Computed values

compound, space group, case, functional, result
Mg₂YLa₂, "I4/mmm, tetragonal", -, isotropic Eliashberg theory in PBEsol, isotropic Eliashberg T_c 3.0 K
Ba₂RbGeO₄F, "I4/mcm, tetragonal", -, G₀W₀@r2SCAN (with r2SCAN's spin-orbit coupling added), calculated E_g^dir (G0W0+SOC) 6.93 eV; calculated difference between the direct and fundamental band gaps (G0W0+SOC) 0.36 eV
Sc6Ni18Ge11, Immm, -, r2SCAN meta-GGA, B_0 164 GPa
KSbTe, "P2₁/m, monoclinic", -, r2SCAN+rVV10, mass per unit volume 4.23 g/cc; energy relative to the most stable decomposition products 72 meV/atom; E_coh per atom 2.73 eV/atom; D(E_F) 0.02 per eV per atom
HfTiO4, P-1, -, r2SCAN meta-GGA, volume 10.8 Å^3/atom
SnPt₉Ti₂, "P4/mmm, tetragonal", -, DFT (PBEsol), net spin moment 0.00 μB per atom
PdBa₄Sb₂, "I4̄2d, tetragonal", (112) slab, r2SCAN meta-GGA, surface energy σ 0.47 J/m^2
CdTl₂SiTe₄, "I4̄2m, tetragonal", "temperature: 600, bands: hse06, carriers: electrons, doping: 19", phonons at Γ and the response to a field (r2SCAN), ε_s (AMSET input) 27.5; effective polar optical phonon energy 8 meV
CrBeLuO₄, "Pnma, orthorhombic", "temperature: 300, mass of: Lu, mass: 52.0", "Boltzmann equation in r2SCAN, with Lu's mass set to 52", "mean relative phonon linewidth at 300 K (BTE, r2SCAN, one element's mass changed) 0.76 %; coherence fraction κ_C/(κ_P + κ_C) at 300 K from r2SCAN BTE calculations with one element's mass modified 2.47 %; relative weight of four-phonon processes in the scattering of heat-conducting phonons at 300 K after changing the mass of one atomic species (r2SCAN Boltzmann transport) 2.2 %; phonon mean free path at 50% cumulative lattice thermal conductivity at 300 K (BTE, r2SCAN, one element's mass changed) 84.5 nm"
Na5C4S2, Cmcm, (010) surface, r2SCAN meta-GGA, surface energy σ 0.20 J/m^2
MnFe3Si4, R3, -, r2SCAN meta-GGA, mass per unit volume 6.25 g/cc; energy relative to the most stable decomposition products 24 meV/atom; E_coh per atom 4.77 eV/atom; D(E_F) 0.53 per eV per atom
MgS, "P6₃/mmc, hexagonal", -, Boltzmann equation in the hybrid HSE06, "proportion of lattice thermal conductivity due to interband phonon tunnelling at 300 K (Boltzmann transport, HSE06) 1.05 %; ratio of maximum to minimum directional lattice thermal conductivity at 300 K from the Boltzmann transport equation with HSE06 1.85; κ_L along the lowest-κ direction at 300 K (HSE06, BTE) 13.05 W m⁻¹ K⁻¹; average phonon broadening relative to mode frequency at 300 K from the BTE with the HSE06 hybrid functional 1.91 %; average lattice thermal conductivity at 300 K (HSE06) 16.8 W m⁻¹ K⁻¹"